Computed values

r²SCAN run on Nb3GeN (space group Cmcm) finished: ρ_calc = 8.38 g/cc, E_hull (compound itself excluded from the hull) = 21 meV atom⁻¹, E_coh per atom = 6.43 eV/atom, density of states at the Fermi level = 0.40 per eV per atom
r²SCAN run on LiInMo4S8 (space group F-43m) finished: mean atomic volume = 18.4 Å³/atom
r2SCAN+U run on CoWO4·H2O (space group P-1) finished: E_f = -1.63 eV/atom
r2SCAN+rVV10 run on Eu4PBr5 (space group C2/m) (remark: the magnetic order is undecided) finished: maximum local moment m_max = 6.86 Bohr magnetons, magnetisation μ0M = 1.00 T, absolute value of the spin polarization at EF = 100 %, energy advantage of parallel spin alignment over the best alternative arrangement = 2 meV per magnetic atom